First-principles data

rhombohedral SnCs2S2O8 in R-3m
functional: RS-DDH
computed band gap: 6.49 eV